PBE0-D3(BJ) on r²SCAN+rVV10 geometries predicts that the reaction Zn-O + H2O → Zn-OH + H-O of one molecule with one Zn-O bond in amorphous InGaZnO4 (at one 1.97 Å bond picked for a low transition state, with the attacked Zn bonded to 4 O, and the leaving O to 2 Zn and 2 In at angles of 84°, 113° and 166° to the bond) (remark: barely checked against measurements; a learned potential made the glass; other bonds change too; probably about 0.2 eV too low, to judge by coupled cluster on molecules; the search is unsure in glasses with a metal; the attacked bond doesn't fully break) has a TS energy (relative to the isolated molecule and bare glass) of -0.02 eV.